## In2Ga5P3As4 in R3m, rhombohedral
DFT-LDA results
remark: doubtful: the gap is so narrow that the bands may be inverted
conduction-band effective mass: 0.02 m_e

## BeHgGeS4 in I-4, tetragonal
v2-sregTM results
conduction-band effective mass: 0.22 m_e

## YTaO4 in Cmc21, orthorhombic
r²SCAN+rVV10 results
remark: doubtful
conduction-band effective mass: 1.70 m_e

## Ba4SSe3 in P4/mmm
MGGAC results
remark: doubtful
conduction-band effective mass: 0.43 m_e

## Ag2HgSiS4 in I-42m
r²SCAN results
conduction-band effective mass: 0.19 m_e

## Al2Ga2As3Sb in Amm2, orthorhombic
r²SCAN results
conduction-band effective mass: 0.15 m_e

## Sc2InAlN4 in C2/m
r²SCAN results
remark: doubtful
conduction-band effective mass: 0.63 m_e

## Mg5ZnS2Te4 in P3m1, trigonal
r²SCAN+SOC results
conduction-band effective mass: 0.22 m_e

## LiBaScSb2 in I-4m2, tetragonal
r²SCAN results
conduction-band effective mass: 0.38 m_e

## TiSi2C3 in Pmm2, orthorhombic
r²SCAN results
remark: doubtful: two programs disagree under PBEsol
conduction-band effective mass: 0.53 m_e

## Cs3PO2S2 in Imm2, orthorhombic
GGA-PBEsol results
conduction-band effective mass: 0.40 m_e

## BaSrCl4 in R-3m
GGA-PBEsol results
remark: doubtful
conduction-band effective mass: 0.38 m_e

## BaLi2Se2 in I4/mmm, tetragonal
GGA-PBEsol results
remark: doubtful
conduction-band effective mass: 0.45 m_e

## Na4H3F in I4/mmm, tetragonal
r²SCAN+SOC results
conduction-band effective mass: 0.55 m_e

## Ba4Te3O in Pm-3m, cubic
r²SCAN results
conduction-band effective mass: 0.39 m_e

## CaAuO2 in C2/m
vdW-DF2 results
conduction-band effective mass: 0.33 m_e

## BaSnS2 in P21/m, monoclinic
GGA-PBEsol results
conduction-band effective mass: 0.37 m_e

## LiBiSSe in R3m, rhombohedral
GGA-PBEsol results
conduction-band effective mass: 0.21 m_e

## AgIrS2 in R-3m
r²SCAN results
conduction-band effective mass: 0.32 m_e

## W2MoS3Se3 in Cm, monoclinic
DFT-LDA results
remark: doubtful
conduction-band effective mass: 0.58 m_e

## AlNbO4 in I41md, tetragonal
AM05 results
conduction-band effective mass: 1.74 m_e

## Ga3Al2P4N in R3m
HSE results
conduction-band effective mass: 0.15 m_e

## MgIn2GeN4 in Pm, monoclinic
r²SCAN results
conduction-band effective mass: 0.12 m_e

## PbCd2Te3 in Imm2, orthorhombic
GGA-PBEsol results
conduction-band effective mass: 0.25 m_e

## GaBNP in P3m1, trigonal
LAK results
conduction-band effective mass: 0.24 m_e

## In2Al2PSb3 in P-4m2
r²SCAN results
conduction-band effective mass: 0.08 m_e

## TiSi3C4 in Amm2, orthorhombic
GFN1-xTB (tight binding) results
conduction-band effective mass: 2.41 m_e

## BaPb2O3 in C2/c, monoclinic
GGA-PBEsol results
conduction-band effective mass: 0.71 m_e

## TiSn2C3 in P63mc, hexagonal
GGA-PBEsol results
conduction-band effective mass: 0.77 m_e

## CaTlInBr2Cl2 in Cm, monoclinic
GGA-PBEsol results
conduction-band effective mass: 0.56 m_e

## Ba5PbSr2Ta4O18 in P-6, hexagonal
GGA-PBEsol results
conduction-band effective mass: 2.18 m_e

## Ba6ZrTe3Se5 in Fmm2
r²SCAN+D3(BJ)-ATM results
conduction-band effective mass: 0.71 m_e